Computed values

Crystal	Space group	System	Theory	Remark	Result
gallium sesquisulfide	Cm	-	GLLB-SC	-	electron band mass 0.38 m0
titanium dichloride	Fmm2	+0.5% biaxial strain parallel to (010)	rVV10	doubtful	reciprocal of the direction-averaged inverse hole effective mass 1.429 m0